As measured, unstrained Nb2O5 (amorphous) has a static permittivity of 40. R-Nb2O5 in C2/m (+2% uniaxial strain along [010], other dimensions held) was studied in DFT (PBEsol), where its low-frequency dielectric constant equals 32.

Sn3GeO8 in P-4m2 (-2% biaxial strain in the (110) plane) was studied in DFT (PBEsol), where its low-frequency dielectric constant equals 17.

Within DFT (PBEsol), InGa2P3 in Cmc21 (-1.2% biaxial strain in the (100) plane) (remark: doubtful) is found to have a low-frequency dielectric constant of 13.

ZrSnF6 in R-3 was studied in DFT (PBEsol), where its low-frequency dielectric constant equals 14.

Within r2SCAN+D3(BJ), MoMgSrBaO6 in F-43m is found to have a low-frequency dielectric constant of 26.

Zn3PbTeSSe2 in Cm was studied in DFT (PBEsol), where its low-frequency dielectric constant equals 15.

WAlInO6 in P-31c (+1% equibiaxial strain in (0001)) was studied in DFT (PBEsol), where its low-frequency dielectric constant equals 24.

Within DFT (PBEsol), Cd2Mg2SeTe3 in Fmm2 is found to have a low-frequency dielectric constant of 10.

Within DFT (PBEsol), SrRa3Te4 in Cmmm is found to have a low-frequency dielectric constant of 13.

AlGaInN3 in P6_3mc was studied in DFT (PBEsol) (remark: doubtful), where its low-frequency dielectric constant equals 11.

Within DFT (PBEsol), InSbF6 in C2/m is found to have a low-frequency dielectric constant of 9.

Within DFT (PBEsol), Ba3Zr2PbO9 in P-3m1 (-2.25% biaxial strain in the (0001) plane, other dimensions held) is found to have a low-frequency dielectric constant of 43.

In the lab, unstrained TiPbO3 (perovskite, P4mm) shows a static permittivity of 200 (approximate value). tetragonal TiPbO3 (+2.25% [001]/[100] shear strain) was studied in r2SCAN meta-GGA (remark: doubtful: two programs disagree under PBEsol), where its low-frequency dielectric constant equals 40.

TaSr3N3 in Cmcm was studied in DFT (PBEsol) (remark: doubtful), where its low-frequency dielectric constant equals 19.

As measured, Nb2SrO6 (P21/c) has a static permittivity of 20.1 (ceramic, at microwave frequency). Nb2SrO6 in C2/m was studied in r2SCAN meta-GGA, where its low-frequency dielectric constant equals 15.

Within DFT (PBEsol), SrPbAlNbO6 in F-43m is found to have a low-frequency dielectric constant of 73.

Zn2ScSbO6 in R3 (ε_[0001] = +2.4%, uniaxial) was studied in DFT (PBEsol), where its low-frequency dielectric constant equals 21.

Within DFT (PBEsol), PbBaF6 in R-3 (+6.75% [1-100]/[0001] shear strain) is found to have a low-frequency dielectric constant of 12.

Within r2SCAN+D3(BJ), Cu2CaSiS4 in I-42m is found to have a low-frequency dielectric constant of 10.

Within r2SCAN+D3(BJ)-ATM, ZrAg3KSe4 in P-43m is found to have a low-frequency dielectric constant of 6.

Within r2SCAN meta-GGA, CdSr2O2Br2 in C2/m is found to have a low-frequency dielectric constant of 11.

Cs2NaInH6 in Fm-3m (at 1.5 GPa) was studied in PBEsol+D3(BJ)-ATM, where its low-frequency dielectric constant equals 9.

Within r2SCAN meta-GGA, HfSi5C6 in R3 (-3% biaxial strain in the (0001) plane) is found to have a low-frequency dielectric constant of 12.

Within DFT (PBEsol), Ru3As7P5 in P1 (remark: doubtful) is found to have a low-frequency dielectric constant of 26.